CoC2N2S2 [C2/m], neutral Co vacancy, 28-atom cell by GGA-PBE -> M_tot per cell 1.002 μB, largest local magnetic moment (spin contribution) 0.446 μB
ordered NiP0.5As0.5(11-20) surface [#187], 5.2 Å slab by r²SCAN -> density of electronic states g(E) within roughly 0.2 eV on either side of the Fermi level 0.607 states/eV per atom
Ga4AlSbAs4 [#8] by r²SCAN -> hole effective mass m_h* harmonically averaged over directions 0.261 m_0, energy of mixing ΔE_mix (reference states: Ga4AlSb5 and Ga4AlAs5, both in space group Imm2) 11.55 meV atom⁻¹
Sb6SeTe8 [#8] by PET-OMAD-S+D3(BJ) (machine-learned potential) -> bulk modulus B 49 GPa
rock-salt AgCl [Fm-3m], (001) surface, 16.8 Å film by r²SCAN -> ionization energy 5.76 eV; vs experiment: AgCl (Fm-3m): ionisation energy 6 eV (photoemission threshold)
ordered Cs0.5Rb0.5F(11-20) surface [#166], 6.3 Å slab by WC (remark: doubtful: it includes the strain energy of another functional's geometry) -> γ_surf 0.30 J m⁻²
ordered Ge0.875Si0.125 [#160] by GGA-PBE -> unit cell dimension a 4.050 Å, lattice constant c 39.64 Å
C14 Laves phase TaCo2(10-10) surface, 4.1 Å slab by EAM (force field) -> γ_surf 2.33 J m⁻²
FeCoNi(100) surface [#12], 11.9 Å slab by DFT-LDA (remark: doubtful) -> net magnetization 1.20 Bohr magnetons per atom
In6P3SbAs2(10-10) surface [#157], 12.8 Å slab by PBE+D3(BJ) -> ionization energy 4.82 eV
marcasite ferrous disulfide, Cl_{S}, substitution level 1/16 by GGA-PBE -> M_tot per cell 1.002 μB, largest local magnetic moment (spin contribution) 0.227 μB
orthorhombic CaCl2 [Pnnm], (010) surface, 9.7 Å film by HSE06@PBE -> ionization energy 8.79 eV
SnGe7Se5S3 [#6] by DFT-LDA -> effective mass of electrons 0.24 m_0
B27-titanium monoboride, Hf_{Ti}, 6.25% Hf doping by GGA-PBEsol -> unit cell dimension a 6.092 Å, cell length b 3.046 Å, lattice constant c 4.552 Å, mean distance between the dopant and its 7 nearest neighbours 2.420 Å, relative change in volume per atom 1.505 %
hexagonal-diamond Ge [P63/mmc], neutral H interstitial, 36-atom cell, from the pure elements by GGA-PBE (remark: doubtful: it includes the strain energy of another functional's geometry) -> defect formation energy 1.55 eV
ordered Hf0.5Zr0.5C(10-10) surface [#166], 4.7 Å slab by GGA-PBEsol -> γ_surf 4.21 J m⁻²